DFT results

formula  symmetry  case  functional  remark  result
hexagonal MnCo₃  P6₃/mmc, hexagonal  +2% biaxial strain in (0001), no Poisson relaxation  MACE-MPA-0 (machine-learned potential)  -  energy relative to the unstrained structure 8.141 meV atom⁻¹; average in-plane stress (tensile positive) 5.645 GPa
rhombohedral Zr₂Ti₅C₃N₄  R3m, rhombohedral  -1.2% biaxial strain parallel to (0001)  PET-OMat-S (machine-learned potential)  -  energy relative to the unstrained structure 4.795 meV atom⁻¹; average in-plane stress (tensile positive) -6.018 GPa
wurtzite indium monoarsenide  -  uniaxial [0001] strain of +3%  PBE0  doubtful: the result may have an error that comes from the set-up or the analysis  energy relative to the unstrained structure 6.555 meV atom⁻¹; applied uniaxial stress (σ > 0 for tension) 3.416 GPa
post-perovskite magnesium metagermanate  Cmcm, orthorhombic  -1% biaxial strain parallel to (100)  PET-OMAD-S (machine-learned potential)  -  energy relative to the unstrained structure 2.547 meV atom⁻¹; average in-plane stress (tensile positive) -4.640 GPa
rhombohedral RbYIn₂Br₆  R3, rhombohedral  +1.6% biaxial strain in (101̄0), no Poisson relaxation  DFT-r2SCAN  -  energy relative to the unstrained structure 1.244 meV atom⁻¹; average in-plane stress (tensile positive) 0.351 GPa
enargite-type copper selenophosphate  -  -3% biaxial strain parallel to (001)  PET-OMat-S (machine-learned potential)  -  energy relative to the unstrained structure 15.17 meV atom⁻¹; average in-plane stress (tensile positive) -3.920 GPa
hexagonal MoNi₇  P6̄m2, hexagonal  +1% biaxial strain in (0001), no Poisson relaxation  EAM (force field)  -  energy relative to the unstrained structure 2.821 meV atom⁻¹; average in-plane stress (tensile positive) 3.797 GPa
rhombohedral KBe₂BO₃F₂  R3̄c, rhombohedral  +2.25% shear, axes [112̄0] and [0001]  MACE-MPA-0 (machine-learned potential)  -  energy relative to the unstrained structure 0.312 meV atom⁻¹; shearing stress 0.350 GPa
tetragonal UCuP₂  I4/mmm, tetragonal  +1.5% biaxial strain parallel to (001)  DFT-HSE06  doubtful  energy relative to the unstrained structure 4.693 meV atom⁻¹; average in-plane stress (tensile positive) 2.752 GPa
rhombohedral Mg₄Pt₂Ag  R3̄m, rhombohedral  -2.4% biaxial strain in (0001), no Poisson relaxation  PET-OMat-S (machine-learned potential)  -  energy relative to the unstrained structure 13.87 meV atom⁻¹; average in-plane stress (tensile positive) -5.282 GPa
cubic hafnium(IV) silicate  F4̄3m, cubic  uniaxial [110] strain of -2.4%  AM05  -  energy relative to the unstrained structure 2.722 meV atom⁻¹; applied uniaxial stress (σ > 0 for tension) -1.554 GPa
Ca2Pd3AgGa4  P-4m2  +1% biaxial strain in the (001) plane, other dimensions held  PET-OMAD-S (machine-learned potential)  -  energy relative to the unstrained structure 1.921 meV atom⁻¹; average in-plane stress (tensile positive) 1.601 GPa
delafossite YCuO2  R-3m  -1.2% biaxial strain in the (10-10) plane  DFT-r2SCAN  -  energy relative to the unstrained structure 3.948 meV atom⁻¹; average in-plane stress (tensile positive) -3.282 GPa
Ba3Mg4Zn2Sb6  P31m  -2.4% uniaxial strain along [11-20], other dimensions held  PET-MAD-S 1.6 (machine-learned potential)  -  energy relative to the unstrained structure 4.319 meV atom⁻¹; applied uniaxial stress (σ > 0 for tension) -1.898 GPa
tetragonal MgSc₂GeN₄  I4̄2m, tetragonal  uniaxial [100] strain of -0.5%  DFT-PBEsol  -  energy relative to the unstrained structure 0.090 meV atom⁻¹; applied uniaxial stress (σ > 0 for tension) -0.396 GPa
rhombohedral In₆AlP₅Sb₂  R3m, rhombohedral  +1.2% biaxial strain parallel to (0001)  MACE-MPA-0+D3(BJ) (machine-learned potential)  -  energy relative to the unstrained structure 2.671 meV atom⁻¹; average in-plane stress (tensile positive) 1.300 GPa